Simulation summary

bare rutile GeO2(110), ordered monolayer of the carboxylic acid C5H10O2 (R-COOH → RCOO* + H*, R = butyl, H* on a surface anion), 2.8 molecules per nm², 1 per cell
functional: rev-vdW-DF2
remark: this kind of calculation missed its lab check; sensitive to the slab's thickness; such tilts were far too large
chain tilt with respect to the substrate normal: 84 deg

bare (001)-oriented monoclinic HfO2 surface, ordered monolayer of the phosphonic acid C6H6F9O3P (R-PO(OH)2 → RPO3H* + H*, R = 1H,1H,2H,2H-perfluorohexyl, H* on a surface anion), 1.9 molecules/nm², 1 per cell
functional: rev-vdW-DF2
remark: this kind of calculation missed its lab check; such tilts were far too large; protons moved, so the layer isn't quite the equation's product; includes a rearrangement of the surface
chain tilt with respect to the substrate normal: 74 deg

clean hexagonal La2O3(0001), ordered monolayer of the carboxylic acid C11H5F17O2 (R-COOH → RCOO* + H*, R = 1H,1H,2H,2H-perfluorodecyl, H* on a surface anion), 2.49 molecules/nm², 1 per cell
functional: rev-vdW-DF2
remark: this kind of calculation missed its lab check; such tilts were far too large; includes a rearrangement of the surface
chain tilt with respect to the substrate normal: 52 deg

bare β-Ga2O3(010), ordered monolayer of the thiol C8H18S (R-SH → RS* + H*, R = octyl, H* on a surface anion), 1.46 molecules per nm², 1 per cell
functional: rev-vdW-DF2
remark: this kind of calculation missed its lab check; such tilts were far too large
chain tilt with respect to the substrate normal: 87 deg

bare rutile TiO2(110), ordered monolayer of the carboxylic acid C11H5F17O2 (R-COOH → RCOO* + H*, R = 1H,1H,2H,2H-perfluorodecyl, H* on a surface anion), 2.61 molecules per nm², 1 per cell
functional: rev-vdW-DF2
remark: this kind of calculation missed its lab check; sensitive to the slab's thickness; such tilts were far too large
chain tilt with respect to the substrate normal: 50 deg

clean GaN(10-10) surface, ordered monolayer of the amine C10H6F17N (R-NH2 → RNH2*, R = 1H,1H,2H,2H-perfluorodecyl), 3.04 molecules/nm², 1 per cell
functional: rev-vdW-DF2
remark: this kind of calculation missed its lab check; such tilts were far too large; protons moved, so the layer isn't quite the equation's product
chain tilt with respect to the substrate normal: 36 deg

bare Ru(0001), ordered monolayer of the phosphonic acid C6H2F5O3P (R-PO(OH)2 → RPO3H* + ½ H2, R = pentafluorophenyl), 2.65 molecules per nm², 1 per cell
functional: rev-vdW-DF2
remark: this kind of calculation missed its lab check; such tilts were far too large
chain tilt with respect to the substrate normal: 2 deg

bare AlN(10-10), ordered monolayer of the alcohol C18H38O (R-OH → RO* + H*, R = octadecyl, H* on a surface anion), 3.24 molecules per nm², 1 per cell
functional: rev-vdW-DF2
remark: this kind of calculation missed its lab check; such tilts were far too large
chain tilt with respect to the substrate normal: 54 deg

bare W(110), ordered monolayer of the phosphonic acid C11H23O3P (R-PO(OH)2 → RPO3H* + ½ H2, R = undec-10-enyl), 4.72 molecules per nm², 1 per cell
functional: rev-vdW-DF2
remark: this kind of calculation missed its lab check; such tilts were far too large
chain tilt with respect to the substrate normal: 34 deg

Si(111):H (1 H per topmost Si), ordered monolayer of the alkene C8H3F5 (Si-H* + R-CH=CH2 → Si-CH2CH2R*, R = pentafluorophenyl), 2.61 molecules/nm², 1 per cell
functional: rev-vdW-DF2
remark: this kind of calculation missed its lab check; such tilts were far too large
chain tilt with respect to the substrate normal: 20 deg

bare Pd(111), ordered monolayer of the amine C12H27N (R-NH2 → RNH2*, R = dodecyl), 5.09 molecules per nm², 1 per cell
functional: rev-vdW-DF2
remark: this kind of calculation missed its lab check; r2SCAN+rVV10's magnetism here may be an artefact; such tilts were far too large
chain tilt with respect to the substrate normal: 32 deg

bare (110)-oriented molybdenum surface, ordered monolayer of the thiol C7H8S (R-SH → RS* + ½ H2, R = benzyl), 3.58 molecules/nm², 1 per cell
functional: rev-vdW-DF2
remark: this kind of calculation missed its lab check; such tilts were far too large
chain tilt with respect to the substrate normal: 63 deg